{"formula": "HfZr2C3", "sg": "P-3m1", "case": "(10-10) surface, 14.2 Å film", "xc": "LDA", "vacuum work function [eV]": 3.88}
{"formula": "HfZrCTe", "sg": "P3̄m1", "case": "neutral Te-on-Hf antisite (Te_Hf), 32-atom simulation cell", "xc": "r²SCAN", "electronic DOS in a window of about ±0.4 eV centered on the Fermi energy [states/eV per atom]": 0.271}
{"formula": "Pd₆SnBi₂", "sg": "Cm", "case": "substitutional Ge impurity at the Sn site (Ge_Sn), sublattice concentration 1/4", "xc": "optB88-vdW", "remark": "doubtful: it includes the strain energy of another functional's geometry", "substitution energy [eV]": 0.34}
{"formula": "UPO₄Cl", "sg": "Cmcm", "xc": "SevenNet-l3i5 (machine-learned potential)", "B_0 [GPa]": 88}